Simulation summary

Formula  Symmetry  Case  Method  Cell volume per atom [Å3/atom]
monoclinic SnGeSTe  No. 6  ε_biax = +0.5% in the (100) plane  rev-vdW-DF2  29.2